Computed values

Task: estimate the r²SCAN+rVV10 result for a surface Si atom (bonded to 3 Si, and to C of the adsorbate; 2.0 Å below the adsorbate-free surface's top heavy atom) beside reacted AlMe2Cl (split into CH3AlBrCl (with Br from the slab, with no bond to the surface) and CH3 (on Si)) on (2×1)-reconstructed Si(100) surface with each dimer atom capped by one Br (0.85 nm⁻² coverage) (remark: other products may be lower).
Answer: length of the shortest silicon–silicon bond 2.36 Å, length of the longest silicon–silicon bond 2.41 Å and Si–C bond length to the adsorbate 1.87 Å